Crystal & Space group & System & Functional & Remark & Result \\
\hline
ScGe & Cmcm, orthorhombic & c < a < b setting & r²SCAN + Boltzmann transport with electron-phonon scattering & this method missed its lab check & electrical resistivity due to phonon scattering at 295 K, current along a 61.4 μΩ cm; ρ$_{ph}$ along the b axis at 295 K 32.7 μΩ cm; c-axis phonon-limited resistivity at 295 K 11.0 μΩ cm; phonon-limited ρ (295 K, from direction-averaged σ) 21.8 μΩ cm; phonon-limited electron mean free path at 295 K, calculated as ρλ divided by the phonon-limited resistivity 7.97 nm \\
NiCuSb$_{2}$ & P$\bar{3}$m1, trigonal & - & r²SCAN + Boltzmann transport & this method missed its lab check & electrical resistivity due to phonon scattering at 295 K, current along a 7.91 μΩ cm; c-axis phonon-limited resistivity at 295 K 13.6 μΩ cm; ρ$_{ph}$,avg at 295 K (average over directions) 9.19 μΩ cm \\
gamma-MoC & - & - & PBEsol + Boltzmann transport with electron-phonon scattering & the same calculation in r2SCAN missed its lab check & electrical resistivity due to phonon scattering at 295 K, current along a 6.95 μΩ cm; c-axis phonon-limited resistivity at 295 K 8.44 μΩ cm; phonon-limited ρ (295 K, from direction-averaged σ) 7.38 μΩ cm; phonon-limited electron mean free path at 295 K, calculated as ρλ divided by the phonon-limited resistivity 21.8 nm \\
Sn$_{4}$P$_{3}$ & R$\bar{3}$m, rhombohedral & - & r²SCAN + Boltzmann transport with electron-phonon scattering & this method missed its lab check & electrical resistivity due to phonon scattering at 295 K, current along a 18.0 μΩ cm; c-axis phonon-limited resistivity at 295 K 36.1 μΩ cm; phonon-limited ρ (295 K, from direction-averaged σ) 21.6 μΩ cm; phonon-limited electron mean free path at 295 K, calculated as ρλ divided by the phonon-limited resistivity 9.21 nm \\
Sc3MgRu2 & P4/mmm & - & r²SCAN+SOC + Boltzmann transport & the same calculation in r2SCAN missed its lab check & electrical resistivity due to phonon scattering at 295 K, current along a 13.1 μΩ cm; c-axis phonon-limited resistivity at 295 K 10.8 μΩ cm; ρ$_{ph}$,avg at 295 K (average over directions) 12.2 μΩ cm \\
L12 NbRh$_{3}$ & - & - & RPBE + Boltzmann transport & the same calculation in r2SCAN missed its lab check & intrinsic (phonon-limited) resistivity ρ at 295 K 9.60 μΩ cm; intrinsic (phonon-limited) resistivity ρ at 373 K 12.4 μΩ cm; intrinsic (phonon-limited) resistivity ρ at 673 K 23.0 μΩ cm \\
C40 NbSi$_{2}$ & P6$_{2}$22, hexagonal & - & r²SCAN+SOC + Boltzmann transport & the same calculation in r2SCAN missed its lab check & electrical resistivity due to phonon scattering at 295 K, current along a 40.0 μΩ cm; c-axis phonon-limited resistivity at 295 K 21.3 μΩ cm; ρ$_{ph}$,avg at 295 K (average over directions) 31.0 μΩ cm \\
damiaoite (PtIn$_{2}$) & - & - & r²SCAN + Boltzmann transport & this method missed its lab check & intrinsic (phonon-limited) resistivity ρ at 295 K 5.66 μΩ cm; intrinsic (phonon-limited) resistivity ρ at 373 K 7.21 μΩ cm; intrinsic (phonon-limited) resistivity ρ at 673 K 13.1 μΩ cm \\
CsCl-type ScRh & - & - & r²SCAN + Boltzmann transport with electron-phonon scattering & this method missed its lab check; may not be converged & intrinsic (phonon-limited) resistivity ρ at 295 K 3.62 μΩ cm; phonon-limited electron mean free path at 295 K, calculated as ρλ divided by the phonon-limited resistivity 48.1 nm \\
γ-MgAgSb & - & - & r²SCAN + Boltzmann transport with electron-phonon scattering & this method missed its lab check; without dispersion, so weakly bound layers or chains may lie too far apart & intrinsic (phonon-limited) resistivity ρ at 295 K 33.3 μΩ cm; phonon-limited electron mean free path at 295 K, calculated as ρλ divided by the phonon-limited resistivity 16.0 nm \\
B20 CoSi & P213 & - & PBEsol + Boltzmann transport & the same calculation in r2SCAN missed its lab check & intrinsic (phonon-limited) resistivity ρ at 295 K 65.4 μΩ cm; intrinsic (phonon-limited) resistivity ρ at 373 K 72.8 μΩ cm; intrinsic (phonon-limited) resistivity ρ at 673 K 94.4 μΩ cm \\
Hf$_{2}$Zn & I4/mmm, tetragonal & - & r²SCAN + Boltzmann transport with electron-phonon scattering & this method missed its lab check & electrical resistivity due to phonon scattering at 295 K, current along a 26.9 μΩ cm; c-axis phonon-limited resistivity at 295 K 49.5 μΩ cm; phonon-limited ρ (295 K, from direction-averaged σ) 31.7 μΩ cm; phonon-limited electron mean free path at 295 K, calculated as ρλ divided by the phonon-limited resistivity 4.04 nm \\
B2 MgAg & Pm-3m & - & r²SCAN + Boltzmann transport with electron-phonon scattering & this method missed its lab check & intrinsic (phonon-limited) resistivity ρ at 295 K 3.67 μΩ cm; phonon-limited electron mean free path at 295 K, calculated as ρλ divided by the phonon-limited resistivity 25.2 nm \\
D022 NbPd$_{3}$ & - & - & PBEsol + Boltzmann transport with electron-phonon scattering & the same calculation in r2SCAN missed its lab check & electrical resistivity due to phonon scattering at 295 K, current along a 10.7 μΩ cm; c-axis phonon-limited resistivity at 295 K 18.0 μΩ cm; phonon-limited ρ (295 K, from direction-averaged σ) 12.4 μΩ cm; phonon-limited electron mean free path at 295 K, calculated as ρλ divided by the phonon-limited resistivity 10.6 nm \\
Ru & - & - & RPBE + Boltzmann transport & - & electrical resistivity due to phonon scattering at 295 K, current along a 7.65 μΩ cm; c-axis phonon-limited resistivity at 295 K 5.90 μΩ cm; ρ$_{ph}$,avg at 295 K (average over directions) 6.96 μΩ cm \\
AgCdSb & F$\bar{4}$3m, cubic & - & r²SCAN + Boltzmann transport with electron-phonon scattering & this method missed its lab check; without dispersion, so weakly bound layers or chains may lie too far apart & intrinsic (phonon-limited) resistivity ρ at 295 K 42.1 μΩ cm; phonon-limited electron mean free path at 295 K, calculated as ρλ divided by the phonon-limited resistivity 4.35 nm \\
Heusler Cu$_{2}$HfAl & Fm$\bar{3}$m, cubic & - & RPBE + Boltzmann transport with electron-phonon scattering & the same calculation in r2SCAN missed its lab check & intrinsic (phonon-limited) resistivity ρ at 295 K 13.5 μΩ cm; phonon-limited electron mean free path at 295 K, calculated as ρλ divided by the phonon-limited resistivity 8.96 nm \\
CaGe & Cmcm, orthorhombic & c < a < b setting & RPBE + Boltzmann transport with electron-phonon scattering & the same calculation in r2SCAN missed its lab check & electrical resistivity due to phonon scattering at 295 K, current along a 34.9 μΩ cm; ρ$_{ph}$ along the b axis at 295 K 68.0 μΩ cm; c-axis phonon-limited resistivity at 295 K 24.1 μΩ cm; phonon-limited ρ (295 K, from direction-averaged σ) 35.4 μΩ cm; phonon-limited electron mean free path at 295 K, calculated as ρλ divided by the phonon-limited resistivity 7.48 nm \\
B2 NiAl & - & - & r²SCAN + Boltzmann transport & this method missed its lab check & intrinsic (phonon-limited) resistivity ρ at 295 K 5.29 μΩ cm; intrinsic (phonon-limited) resistivity ρ at 373 K 6.91 μΩ cm; intrinsic (phonon-limited) resistivity ρ at 673 K 12.9 μΩ cm \\
hexagonal ReB$_{2}$ & P6$_{3}$/mmc, hexagonal & - & r²SCAN + Boltzmann transport & this method missed its lab check & electrical resistivity due to phonon scattering at 295 K, current along a 12.4 μΩ cm; c-axis phonon-limited resistivity at 295 K 2.89 μΩ cm; ρ$_{ph}$,avg at 295 K (average over directions) 5.91 μΩ cm \\
YRh$_{2}$Si$_{2}$ & I4/mmm, tetragonal & - & r²SCAN+SOC + Boltzmann transport & the same calculation in r2SCAN missed its lab check & electrical resistivity due to phonon scattering at 295 K, current along a 26.2 μΩ cm; c-axis phonon-limited resistivity at 295 K 12.1 μΩ cm; ρ$_{ph}$,avg at 295 K (average over directions) 18.9 μΩ cm \\
Heusler LiAg$_{2}$In & - & - & r²SCAN+SOC + Boltzmann transport & the same calculation in r2SCAN missed its lab check & intrinsic (phonon-limited) resistivity ρ at 295 K 7.51 μΩ cm; intrinsic (phonon-limited) resistivity ρ at 373 K 9.58 μΩ cm; intrinsic (phonon-limited) resistivity ρ at 673 K 17.5 μΩ cm \\
Heusler LuNi$_{2}$Sn & Fm$\bar{3}$m, cubic & - & r²SCAN + Boltzmann transport with electron-phonon scattering & this method missed its lab check & intrinsic (phonon-limited) resistivity ρ at 295 K 48.5 μΩ cm; phonon-limited electron mean free path at 295 K, calculated as ρλ divided by the phonon-limited resistivity 2.67 nm \\
D022 Al$_{3}$Hf & - & D0_22 structure & RPBE + Boltzmann transport & the same calculation in r2SCAN missed its lab check & electrical resistivity due to phonon scattering at 295 K, current along a 10.3 μΩ cm; c-axis phonon-limited resistivity at 295 K 11.1 μΩ cm; ρ$_{ph}$,avg at 295 K (average over directions) 10.5 μΩ cm \\